Simulation summary

Q: What does r²SCAN+D3(BJ)-ATM give for monoclinic gallium(III) sulfide (Cc, no. 9)?
A: The computed widest band gap in the vicinity of the Fermi level is 2.372 eV and the computed energy gap between occupied and unoccupied states is 2.372 eV.
Measurements on it find an optical gap of 3.44 eV (α, monoclinic).

Q: What does DFT (PBEsol) give for hexagonal In1 Se2 V1 (P-6m2, no. 187) (remark: without LO-TO splitting)?
A: The highest Γ-point phonon frequency is 384 cm⁻¹.

Q: What does HISS give for a Zn atom occupying an Al lattice site in rhombohedral Al1 O6 Sc1 V2 (R3, no. 146) (1 in 4)?
A: The total spin moment per cell is 15 μ_B and the largest atomic spin magnetic moment is 1.680 μ_B.

Q: What does hybrid DFT (HSE06) give for monoclinic O6 Sn2 V1 (C2/m, no. 12)?
A: The computed band-gap energy is 2.96 eV.

Q: What does PET-OMat-S (machine-learned potential) give for the (11-20) surface plane of hexagonal C1 Sn1 Y2 (P6_3/mmc, no. 194) (9.0 Å film)?
A: The γ_surf is 1.01 J m⁻².

Q: What does TASK give for monoclinic Cd2 Mg2 S1 Te3 (Cm, no. 8)?
A: The me* is 0.24 m0.

Task: estimate the DFT (r2SCAN) result for hexagonal Ca2 La3 Sn3 (P6_3/mcm, no. 193) (remark: doubtful: the average over energy may be far from the value at the Fermi level itself, and can even change the other way).
Answer: near-Fermi-level density of states (DOS, window half-width ≈ 0.4 eV) 0.465 states/eV per atom

Task: estimate the rVV10 result for a neutral Co vacancy in CoCNO2H5Cl2 (C2/c) (48-atom cell).
Answer: total spin moment per cell 11 μ_B and largest atomic spin magnetic moment 2.733 μ_B

Task: estimate the DFT (LDA) result for monoclinic S2 Se2 Sn2 Te2 Ti1 (C2/m, no. 12) (remark: doubtful: it includes the strain energy of another functional's geometry).
Answer: mixing energy relative to TiSn2S2Se4 and TiSn2S2Te4 in the C2/m structure 6.584 meV/atom

Q: What does mTASK give for Hf2SSe3 (Pmn21)?
A: The mh* (harmonic average over directions) is 0.338 m0.

Task: estimate the PET-OMat-S+D3(BJ) (machine-learned potential) result for a neutral vacant Ce site in rhombohedral Ce1 Na1 Se2 (R-3m, no. 166) (28-atom cell, from the pure elements).
Answer: ΔEf 3.96 eV

Task: estimate the DFT (PBEsol) result for a neutral vacant Zn site in tetragonal Al1 Cu1 Zn2 (I4/mmm, no. 139) (36-atom cell, from the pure elements).
Answer: ΔEf 0.51 eV